Simulation summary

PtNiCuAl3 in P4mm; r2SCAN; wavenumber of the lowest-lying optical phonon at the Brillouin zone centre (negative if imaginary): 90.30 cm⁻¹
W3MoS3Se5 in #156, under biaxial strain of +1% in the (0001) plane; HISS; computed E_g: 0.9 eV